| crystal | symmetry | case | theory | result |
|---|---|---|---|---|
| MoYN3 | C2/c, No. 15 | - | DD-r2SCANH with spin-orbit coupling | bandgap difference (lowest direct − fundamental, DD-r2SCANH) 0.22 eV |
| PtBiAgS2 | Cmc21, No. 36 | (100) surface | r2SCAN | E_surf 0.43 J/m2 |
| GaSiTe | R-3m, No. 166 | (0001) surface | r2SCAN | E_surf 0.03 J/m2 |
| Rh2NdP2 | P4/nmm, No. 129 | - | r2SCAN | volume 16.5 Å³/atom |
| CdGeO3 ilmenite | - | - | r2SCAN | ε_∞ (r2SCAN) 4.20 |
| MoSb2O4(TeO3)2 | C2/c | - | r2SCAN+rVV10 | volume 15.0 Å³/atom |
| Sn2AgP | R-3m, No. 166 | (10-17) surface | r2SCAN | E_surf 0.51 J/m2 |
| Cs2Si2Se5 | C2/c, No. 15 | (130) surface | r2SCAN+rVV10 | E_surf 0.25 J/m2 |